First-principles data

## tetragonal Zn8S7Se (P-4m2)
evGW0@r2SCAN results
computed largest spacing between adjacent energy levels near the Fermi level: 3.417 eV
computed HOMO-LUMO energy gap ΔEHL: 3.417 eV

## cubic perovskite BaFeO3, substitutional Cr impurity at the Fe site, 1 in 7
PBEsol results
substitution energy: -2.1 eV

## GaSF, neutral vacancy on the Ga sublattice in a sheet, 48-atom cell
PBEsol results
total spin moment ms of the cell: 3 μB
highest spin moment of any atom: 0.614 μB

## rhombohedral In7Te10 (R32), substitutional Ge impurity at the Te site (site 5 of 5), 1 in 20
mBEEF results
computed largest spacing between adjacent energy levels near the Fermi level: 0.960 eV
computed HOMO-LUMO energy gap ΔEHL: 0.960 eV